Computed values

Within DFT (r2SCAN), Mg₆PdPt (space group P4/mmm, tetragonal) is found to have a density of 5.26 g/cm³, an energy above competing phases of 73 meV/atom, a cohesive energy of 2.95 eV/atom and a states at Fermi level of 0.32 per eV per atom.
Within DFT (r2SCAN), CuCd (space group Fd3̄m, cubic) is found to have a density of 9.21 g/cm³, a cohesive energy of 2.35 eV/atom and a states at Fermi level of 0.251 per eV per atom.
The (11-20) surface of NaLa5Ti5O18 (space group R3) was studied in DFT (r2SCAN), where its surface energy equals 1.21 J/m2.
Within r2SCAN+rVV10, Y₂WO₆ (space group P2₁2₁2₁, orthorhombic) is found to have a net magnetic moment of 0.00 μB/atom.
Within r2SCAN+rVV10, NaMo₂Te₄F (space group P6₃/mmc, hexagonal) is found to have a formation energy of -0.88 eV/atom.
Within DFT (r2SCAN), LiNiGa₂ (space group Fm3̄m, cubic) is found to have a phonon-limited resistivity at 300 K of 7.2 μΩ cm.
Within r2SCAN+rVV10, HoCCl (space group C2/m, monoclinic) is found to have a density of 6.11 g/cm³, an energy above competing phases of 24 meV/atom and a states at Fermi level of 0.22 per eV per atom.
RbMgI₃ (space group P6₃/mmc, hexagonal) was studied in r2SCAN+rVV10, where its hole mass in the heaviest direction equals 1.55 mₑ, its holes' distance to the next band at their edge equals 0.38 eV, its electrons' least distance to the next band, among the states near their edge equals 0.52 eV, its holes' least distance to the next band, among the states near their edge equals 0.25 eV, its distance from the electrons' edge to the other spin's equals 0.00 eV and its distance from the holes' edge to the other spin's equals 0.00 eV.
Within DFT (r2SCAN), Ti₂Se₂S (space group P2₁/m, monoclinic) is found to have a volume of 20.2 Å³/atom.
Within HSE06+D3, CuBr-IV is found to have a formation energy of -0.36 eV/atom. As measured, CuBr (F-43m) has a formation enthalpy of -25.3 kcal/mol (298 K).
Mg₅Pd₈Pt₁₁ (space group P4/mmm, tetragonal) was studied in DFT (r2SCAN), where its volume equals 15.2 Å³/atom.
Within r2SCAN+rVV10, KNaBe₂F₆ (space group P1, triclinic) is found to have a density of 2.32 g/cm³ and a cohesive energy of 4.87 eV/atom.